{"formula": "adsorbed [Al(N(CH3)2)2(acac)] on the aluminum/ruthenium-terminated (110) surface of RuAl", "case": "acac: acetylacetonate", "xc": "rev-vdW-DF2", "longest C-C bond length in the adsorbate [Å]": 1.52, "C-O bond length of the adsorbed species [Å]": 1.37, "Al-O bond length of the adsorbed species [Å]": 1.77, "Al-N bond length of the adsorbed species [Å]": 1.89, "longest C-N bond length in the adsorbate [Å]": 1.48}